DFT results

Within transition-state theory on optB88-vdW//r2SCAN+rVV10, the reaction O-H* + Co(iPr-amd)2 → O-Co(iPr-amd)* + HiPr-amd (Co(iPr-amd)2 = bis(N,N'-diisopropylacetamidinato)cobalt) at a full inhibitor layer of (dimethylamino)trimethylsilane (bound by SiMe3(NMe2) + H* → SiC3H9* + C2H7N; 0.7 per nm²) on methylated amorphous SiO2 as a model for SiOCH, with 2.8 Si–CH3 nm⁻² and 1.4 OH nm⁻² (1.45 nm² supercell, gas pressure 10 Pa) (remark: not checked against measurements; from a constrained structure, not a true saddle; one patch of a glass that a learned potential made; the slab may have a lower form; with estimated vibrations) is found to have an Arrhenius activation energy at 250 °C, relative to the adsorbed state of 0.36 eV, a log k (base 10, k in s⁻¹) for the surface reaction from the adsorbed state at 250 °C of 8.0 and a log10 of the reaction probability per impingement at T = 250 °C of -2.9.
Tricarbonyl(trimethylenemethane)ruthenium adsorbed on a full inhibitor layer of aniline (bound by aniline → C6H6N* + H*; 1.7 per nm²), less one molecule per cell, on bare amorphous HfO2 substrate (1.19 nm² supercell, gas pressure 10 Pa) was studied in transition-state theory on optB88-vdW//r2SCAN+rVV10 (remark: not checked against measurements; one patch of a glass that a learned potential made; the reference layer relaxed to a lower form; with estimated vibrations), where its log10 θ_mol,eq (fractional, non-reactive) at 250 °C equals -3.5.
HfCl4 adsorbed on a full inhibitor layer of aniline (bound by aniline → C6H6N* + H*; 2.7 per nm²) on bare amorphous Al2O3 substrate (simulation cell cross-section 1.11 nm²) was studied in HSE06-D3(BJ)//r2SCAN+rVV10 (remark: not checked against measurements; one patch of a glass that a learned potential made), where its molecular E_ads, negative for exothermic adsorption equals -1.48 eV.
The reaction [C4H9S]* + TiI4 → I* + [C4H9S]TiI3 at a full inhibitor layer of butanethiol (bound by BuSH → C4H9S* + ½ H2; 6.1 per nm²) on bare Cu(111) surface (1.48 nm² supercell, gas pressure 10 Pa) was studied in transition-state theory on rev-vdW-DF2//r2SCAN+rVV10 (remark: not checked against measurements; a higher saddle may lie on the way; an inhibitor lifts off the surface, over an unknown barrier; from a constrained structure, not a true saddle; includes a rearrangement of the surface; the separated products may be too high; the top may be a constrained point on the way into the layer; with estimated vibrations), where its log10 of the net rate per site in s⁻¹ at 250 °C, for this reaction in the absence of competing ones equals -17.9, its log10 of the net rate per site in s⁻¹ at 400 °C, for this reaction in the absence of competing ones equals -14.1 and its log10 of the net rate per site in s⁻¹ at 550 °C, for this reaction in the absence of competing ones equals -11.6.
Mo(CO)6 adsorbed on a full inhibitor layer of acetic acid (bound by AcOH → C2H3O2* + ½ H2; 5.6 per nm²) on bare TiN(100) surface (simulation cell cross-section 1.78 nm²) was studied in rev-vdW-DF2//r2SCAN+rVV10 (remark: not checked against measurements), where its molecular E_ads, negative for exothermic adsorption equals -0.37 eV.
Within r2SCAN+rVV10, the reaction O-H* + Ru(tmm)(CO)3 → O-Ru(CO)3(tmm·H)* (Ru(tmm)(CO)3 = tricarbonyl(trimethylenemethane)ruthenium) at a full inhibitor layer of aniline (bound by aniline + OH* → C6H6N* + H2O; 4.3 per nm²), less one molecule per cell, on non-crystalline InGaZnO4 with 6.9 surface OH groups per square nanometer (simulation cell cross-section 1.16 nm²) (remark: one patch of a glass that a learned potential made; the slab has a lower form) is found to have a Bader charge of the reacting O atom at the transition state of -1.16 e, a Bader charge of the reacting H atom at the transition state of 0.41 e, a Bader charge of the reacting Ru atom at the transition state of 1.05 e and a Bader charge of the reacting C atom at the transition state of -0.17 e.
Within r2SCAN+rVV10, the reaction N-H* + MoO2Cl2 → N-MoO2Cl* + HCl on θ-TaN(0001) bearing a full NH overlayer in the N sites of the following layer (simulation cell cross-section 0.89 nm²) (remark: this method missed its lab check on barriers; its electronic state is in doubt) is found to have an apparent activation energy relative to the separated reactants of 0.09 eV.
The reaction Hf(NMe2)4 → HfC6H18N3* + C2H6N* (Hf(NMe2)4 = tetrakis(dimethylamido)hafnium) at a full inhibitor layer of butanethiol (bound by BuSH → C4H9S* + ½ H2; 5.0 per nm²) on 0.50 ML O/Mo(110) in the (2×1) phase (3-fold hollow sites) (1.82 nm² supercell, gas pressure 10 Pa) was studied in transition-state theory on r2SCAN+rVV10 (remark: not checked against measurements; from a constrained structure, not a true saddle; the final products' energy is unknown; the inhibitors move aside, over an unknown barrier; with estimated vibrations), where its log10 of the net rate per site in s⁻¹ at 150 °C, for this reaction in the absence of competing ones equals -72.1, its log10 of the net rate per site in s⁻¹ at 250 °C, for this reaction in the absence of competing ones equals -59.8 and its log10 of the net rate per site in s⁻¹ at 350 °C, for this reaction in the absence of competing ones equals -51.4.
Within transition-state theory on optB88-vdW//r2SCAN+rVV10, the reaction C2H5S* → C2H5* + S* at a full inhibitor layer of diethyl disulfide (bound by Et2S2 → 2 C2H5S*; 2.7 per nm²) on bare W(110) surface (simulation cell cross-section 1.48 nm²) (remark: r2SCAN+rVV10 missed its lab check on layers' densities and losses; the loss may only thin the layer; the product can fall back, so it assumes a further step that takes 1 s; the products may lie far above their lowest places; with estimated vibrations) is found to have a log10 of the net rate per site in s⁻¹ at 150 °C, for this reaction in the absence of competing ones of 9.1, a log10 of the net rate per site in s⁻¹ at 250 °C, for this reaction in the absence of competing ones of 7.3, a log10 of the net rate per site in s⁻¹ at 350 °C, for this reaction in the absence of competing ones of 6.1 and a log10 of the net rate per site in s⁻¹ at 450 °C, for this reaction in the absence of competing ones of 5.2.
Bis(diethylamino)silane adsorbed on a full inhibitor layer of butanethiol (bound by BuSH → C4H9S* + ½ H2; 5.7 per nm²), less one molecule per cell, on bare Ru(0001) surface (1.57 nm² supercell, gas pressure 10 Pa) was studied in transition-state theory on r2SCAN+rVV10 (remark: not checked against measurements; with estimated vibrations), where its log10 θ_mol,eq (fractional, non-reactive) at 250 °C equals -9.6.
Within transition-state theory on optB88-vdW//r2SCAN+rVV10 (no better than guessing on published processes), the initial uptake of MoOCl4 with no inhibitor on Si(100)-(2×1), with one H on each dimer atom versus amorphous SiO2 with 4.1 OH per nm² (precursor at 10 Pa) (remark: r2SCAN+rVV10 missed its lab check on sticking probabilities; first steps on ideal surfaces, not a film's selectivity; one patch of a glass that a learned potential made; the limits are for a further step that takes 1 s or no time; the slab has a lower form; this approach missed its lab check on selectivity; uptake on H-terminated Si is rough) is found to have a lower-bound log10 uptake selectivity (rate on H-terminated Si over rate on SiO2) at 250 °C of -5.5, a lower-bound log10 uptake selectivity (rate on H-terminated Si over rate on SiO2) at 400 °C of -4.7, a lower-bound log10 uptake selectivity (rate on H-terminated Si over rate on SiO2) at 550 °C of -5.8, an upper limit at 250 °C of log10(uptake rate on H-terminated Si / uptake rate on SiO2) of -2.7, an upper limit at 400 °C of log10(uptake rate on H-terminated Si / uptake rate on SiO2) of -2.0 and an upper limit at 550 °C of log10(uptake rate on H-terminated Si / uptake rate on SiO2) of -1.5.
Within r2SCAN+rVV10, bis(ethylcyclopentadienyl)ruthenium adsorbed on β-Si3N4(0001) slab with surface densities of 6.0 nm⁻² for Cl and 6.0 nm⁻² for NH (simulation cell cross-section 1.50 nm²) is found to have a shortest H–Cl distance between the molecule and the surface (H in the molecule, Cl in the surface) of 2.80 Å and a q_Bader of the adsorbed molecule of 0.00 e.
Within r2SCAN+rVV10, the reaction [C6H6N]* + Ru(EtCp)2 → EtCp* + [C6H6N]Ru(EtCp) (Ru(EtCp)2 = bis(ethylcyclopentadienyl)ruthenium) at a full inhibitor layer of aniline (bound by aniline + OH* → C6H6N* + H2O; 2.7 per nm²) on model native oxide of Mo: a-MoO3, 4.1 OH nm⁻² (simulation cell cross-section 1.46 nm²) (remark: not checked against measurements; one patch of a glass that a learned potential made) is found to have an energy change of reaction from isolated reactants to adsorbed products of 1.02 eV and an E(separated products) − E(separated reactants) of 2.68 eV.
Within r2SCAN+rVV10, the reaction Mo(NtBu)2(NMe2)* + H2 → MoH(NtBu)2* + HNMe2 on wurtzite CoO(0001) with 5.7 bridging OH per nm² (a model of cobalt's native oxide), carrying the product of O-H* + Mo(NtBu)2(NMe2)2 → O-Mo(NtBu)2(NMe2)* + HNMe2 (simulation cell cross-section 1.40 nm²) (remark: the reference surface relaxed to a lower form) is found to have a Bader charge of the reacting Co atom at the transition state of 1.29 e, a Bader charge of the reacting Mo atom at the transition state of 2.27 e and a Bader charge of the reacting N atom at the transition state of -1.13 e.
Within optB88-vdW//r2SCAN+rVV10, the reaction MoCl5 → MoCl4* + Cl* at a full inhibitor layer of (dimethylamino)trimethylsilane (bound by SiMe3(NMe2) → SiC5H14N* + H*; 2.7 per nm²), less one molecule per cell, on bare Si-Co-Si-terminated CoSi2(111) surface (simulation cell cross-section 1.10 nm²) (remark: not checked against measurements; from a constrained structure, not a true saddle) is found to have an apparent activation energy relative to the separated reactants of -2.14 eV and a TS energy on the inhibited surface relative to that on the uninhibited surface, each at its best site of 0.14 eV.
The reaction Ru(tmm)(CO)3 → Ru(tmm)(CO)2* + CO (Ru(tmm)(CO)3 = tricarbonyl(trimethylenemethane)ruthenium) at a full inhibitor layer of aniline (bound by aniline + OH* → C6H6N* + H2O; 3.3 per nm²), less one molecule per cell, on hydroxylated h-La2O3(0001) with 10.0 OH nm⁻² (simulation cell cross-section 1.20 nm²) was studied in rev-vdW-DF2//r2SCAN+rVV10 (remark: not checked against measurements; the slab has a lower form; the surface has many forms, and lower ones may exist), where its apparent activation energy relative to the separated reactants equals 1.34 eV, its transition-state energy relative to the adsorbed state equals 1.97 eV, its TS energy on the inhibited surface relative to that on the uninhibited surface, each at its best site equals 0.33 eV, its energy change of reaction from isolated reactants to adsorbed products equals 1.22 eV and its E(separated products) − E(separated reactants) equals 1.25 eV.
Within r2SCAN+rVV10, the reaction RuH(chd)(CO)2* + H2 → RuH(chd)(CO)(H2)* + CO on Si(100)-(2×1), with one H on each dimer atom, carrying the product of Ru(chd)(CO)3 → Ru(chd)(CO)2* + CO (simulation cell cross-section 1.18 nm²) (remark: other bonds change too) is found to have a bond distance of the new Ru-H bond in the final state of 1.76 Å.
Within HSE06-D3(BJ)//r2SCAN+rVV10, the reaction Ru(dmpd)* + H2 → RuH* + Hdmpd on AlN(0001), with NH2 on three in four of the top Al atoms and NH3 on the rest, carrying the product of N-H* + Ru(dmpd)2 → N-Ru(dmpd)* + Hdmpd (1.00 nm² cell) (remark: not checked against measurements; the polar slab has an unscreened field; the precursor's own reaction is doubtful; the reference surface relaxed to a lower form) is found to have an energy change of reaction from isolated reactants to adsorbed products of 0.37 eV.